Crystal  Symmetry  Case  Functional  Remark  Result
Zr<sub>3</sub>SnO<sub>8</sub>  P-43m, No. 215  -  DFT (PBEsol)  without LO-TO splitting  highest-frequency Γ mode without LO–TO splitting 701 cm^-1
Ca<sub>2</sub>Hf<sub>3</sub>O<sub>8</sub>  C2/m, No. 12  -  DFT (r2SCAN)  -  static relative permittivity 15
NiPtF6  R-3  -1.5% biaxial strain in the (10-10) plane  PBEsol+U  -  largest local spin magnetic moment μ<sub>spin</sub> 1.791 μ_B
SbAsOS<sub>2</sub>  Cmc2<sub>1</sub>, No. 36  -  r2SCAN+D3(BJ)  -  formation energy from the elements -0.5 eV per atom
SrMgAgSn<sub>2</sub>  I-4m2, No. 119  -1.5% uniaxial strain parallel to [001]  hybrid DFT (HSE06)  -  volume per atom 26 Å³ per atom
KInSi  P-6m2  -  DFT (r2SCAN)  doubtful: the gap is so narrow that the bands may be inverted  hole effective mass (harmonic mean over directions) 0.371 m₀
double perovskite Ba<sub>2</sub>ZnWO<sub>6</sub>  -  -  hybrid DFT (HSE06)  -  calculated energy gap 4.5 eV
ZrNiCdAl  P-6m2, No. 187  -  DFT (PBEsol)  without LO-TO splitting  highest-frequency Γ mode without LO–TO splitting 315 cm^-1
Sc<sub>2</sub>GeS  P6<sub>3</sub>/mmc, No. 194  -  hybrid DFT (HSE06)  -  formation energy from the elements -1.4 eV per atom
Ag<sub>3</sub>NbS<sub>2</sub>Se<sub>2</sub>  Cmm2, No. 35  -  hybrid DFT (HSE06)  -  calculated energy gap 2.3 eV
TiNi<sub>6</sub>In  P4/mmm, No. 123  -  hybrid DFT (HSE06)  -  calculated energy gap 0.0 eV
CuPSe  Pnma, No. 62  -  PET-MAD-S 1.6 (machine-learned potential)  -  bulk modulus 72 GPa